ordered Cs0.5Na0.5F in R-3m (+1.5% equibiaxial strain in (0001)) was studied in PBE (remark: doubtful), where its reciprocal of the direction-averaged inverse hole effective mass equals 2.323 m_0. Within PBE, GeSi2O6 in C222 (remark: doubtful) is found to have a shortest Ge nearest-neighbour distance of 1.744 Å and a maximum first-shell bond length around germanium of 1.744 Å. Within PBEsol, ordered Ga0.75Al0.25N in P3m1 is found to have a conduction-band effective mass of 0.22 m_0. Within r2SCAN, Sn4Ge7Si in P3m1 (+1.5% shear strain between [0001] and [11-20]) is found to have a nearest-neighbor distance averaged over all atoms of 2.524 Å, a shortest Sn nearest-neighbour distance of 2.585 Å and a maximum first-shell bond length around tin of 2.837 Å.